Calculated properties

Crystal	Space group	Case	Functional	∫(ρ↑ − ρ↓) dV over the atom's Voronoi cell [electrons]
diamond-cubic Ge	Fd-3m	Mo_Ge, at the measured lattice, charge 0, spin 1, about Td symmetry, nucleus: Ge with 3 Ge at 2.45 Å and 1 Mo at 2.49 Å, 2.49 Å from the atom with the most spin, mean of 4 alike	r2SCAN on HSE06 geometries	-0.014